According to r2SCAN + a Boltzmann size-effect model, Zr2Si in I4/mcm, #140 ((111) top surface, current in that plane and perpendicular to [10-1], single crystal with fully diffuse surfaces) (remark: not checked against measurements; its bulk resistivity comes from a calculation that missed its lab check) has an electrical resistivity at T = 295 K for a square cross-section interconnect line with 5 nm width of 84.7 uOhm cm, an electrical resistivity at T = 295 K for a square cross-section interconnect line with 10 nm width of 55.9 uOhm cm and an electrical resistivity at T = 295 K for a square cross-section interconnect line with 20 nm width of 41.4 uOhm cm.

At the HSE06 level, Na-substituted wurtzite Zn0.67Mg0.33O, 4.17% on cation sites, with 2.08% of O sites vacant to compensate (stress-free, one quasi-random Zn30Mg16Na2O47 cell, single domain) (remark: not checked against measurements) shows a second-order elastic constant C11 of 191 GPa, a second-order elastic constant C12 of 105 GPa, a second-order elastic constant C13 of 91 GPa, a second-order elastic constant C33 of 173 GPa and a second-order elastic constant C44 of 44 GPa.

At the transition-state theory on RPBE with r2SCAN+rVV10's prefactor level, a single Pt adatom on Pt(110)-(1×2), with missing rows (remark: the same calculation in r2SCAN+rVV10 missed its lab check on barriers) shows a hop frequency per pathway in the second easiest direction at 25 °C of 6.1e-08 s⁻¹, a hop frequency per pathway in the second easiest direction at 100 °C of 0.00054 s⁻¹, a hop frequency per pathway in the second easiest direction at 250 °C of 17 s⁻¹ and a hop frequency per pathway in the second easiest direction at 400 °C of 5300 s⁻¹.

According to r2SCAN+rVV10, the etch step Cl2(g) → Cl (held as an anion, near the surface but with no covalent bond to it) + Cl (on the site's own Si and its neighbour Si), with the surface's Si-Si parted (the first reaction of Cl2 near the Si-Si back bond of (*Si)2(*SiCl)SiCl) on Si(100)-(2×1), with one Cl on each dimer atom (1.18 nm² cell) has a Cl–Cl distance at the saddle point, bond broken by the reaction of 2.10 Å and a lower bound on the magnitude of the transition-state imaginary frequency of 84 cm⁻¹.